First-principles data

DFT (PBEsol) gives tetragonal Ba2AlTaO6 (barium aluminum tantalate) in P4/mmm a volume per atom of 13 Å³ per atom.
DFT-LDA predicts that rhombohedral NiO2Zn in R-3m has an enthalpy of formation of -1.1 eV per atom.